Simulation summary

According to DFT (LDA), perovskite BaZrO3 with 1 Sc for Zr and 1 Ta for Zr in 8 formula units (lowest arrangement found, stress-free, space group P2/m, pseudocubic axes a ≤ b ≤ c, single domain at 0 K and fixed strain) (remark: not checked against measurements; its symmetry isn't settled) has an a-axis relative permittivity between −1 and +1 MV/cm of 52.8, an electric-field-induced polarisation in the a direction at 1 MV/cm of 4.59 μC/cm2 and a volumetric energy density on charging to 1 MV cm⁻¹ along a of 2.28 J/cm³.